[PW91] Ru2FeNi intermetallic (space group #12), -1.2% biaxial strain in the (001) plane: magnetization M = 0.56 Bohr magnetons per atom
[revPBE] CoCu2 intermetallic (space group #139): magnetization M = 0.55 Bohr magnetons per atom
[PBE] copper mercury tin oxide Cu2HgSnO4 (space group #121): magnetization M = 0.03 Bohr magnetons per atom
[PBEsol] manganese telluride MnTe (space group #225), +1.5% biaxial strain in the (111) plane, other dimensions held (remark: not the ground state): magnetization M = 2.16 Bohr magnetons per atom
[PBE+U] potassium manganese oxide K5Mn3O6 (space group #122): magnetization M = 1.00 Bohr magnetons per atom
[PBE] iron niobium sulfide FeNbS4, atomically thin sheet (remark: not the ground state): magnetization M = 0.00 Bohr magnetons per atom
[PBEsol] vanadium tin sulfide VSnS4 (space group #65), at 3 GPa: magnetization M = 0.17 Bohr magnetons per atom
[PBEsol] titanium iron lead carbide Ti2Fe4PbC (space group #166): magnetization M = 0.38 Bohr magnetons per atom
[PBE] W3Mo3Co7 intermetallic (space group #160), +1% uniaxial strain along [0001]: magnetization M = 0.13 Bohr magnetons per atom
[PBEsol] CoPd2Au2Cu intermetallic (space group #6): magnetization M = 0.38 Bohr magnetons per atom
[RPBE] Fe3CoB4 (space group Pm), +3% uniaxial strain along [010]: magnetization M = 0.43 Bohr magnetons per atom
[PBEsol] LaFeNi4 intermetallic (space group #187), +2.25% biaxial strain in the (0001) plane: magnetization M = 0.65 Bohr magnetons per atom
[PBE] MnPt2Ni9 intermetallic (space group #65): magnetization M = 0.82 Bohr magnetons per atom
[rVV10] iron tantalum selenide FeTaSe4 (space group #187), spins alternating (0001) planes: magnetization M = 0.00 Bohr magnetons per atom
[PBE+U] silver vanadium chromium oxide Ag2VCrO4 (space group #13): magnetization M = 0.00 Bohr magnetons per atom
[PBEsol+U] TiVO4 (space group Cm), +2.4% biaxial strain in the (010) plane, other dimensions held: magnetization M = 0.17 Bohr magnetons per atom
[PBE] WMo2VS8 (space group P3m1): magnetization M = 0.06 Bohr magnetons per atom
[PBEsol] chromium sulfide CrS2 (space group #227), +3% biaxial strain in the (001) plane: magnetization M = 0.67 Bohr magnetons per atom
[PBEsol] MoFeCo3Cu3 intermetallic (space group #115): magnetization M = 0.55 Bohr magnetons per atom
[r²SCAN] lanthanum titanium oxide LaTiO3 (space group #156): magnetization M = 0.20 Bohr magnetons per atom; vs experimental value: LaTiO3 (phase not stated): saturation moment per atom = 0.0014 μB (polycrystal, 4.2 K, weak ferromagnet, approximate value)
[PBEsol] Fe9Co5Ni2 intermetallic (space group #123): magnetization M = 2.15 Bohr magnetons per atom
[PBEsol] iron cobalt lead carbide Fe3Co3Pb2C2 (space group #47), +1.5% biaxial strain in the (100) plane, other dimensions held: magnetization M = 0.66 Bohr magnetons per atom
[LDA (VWN)] molybdenum zirconium tantalum sulfide MoZrTaS6, atomically thin sheet, on the lattice of MoZrTaSe6: magnetization M = 0.14 Bohr magnetons per atom
[PBE] ruthenium palladium germanide RuPdGe (space group #129), +3% biaxial strain in the (001) plane, other dimensions held: magnetization M = 0.18 Bohr magnetons per atom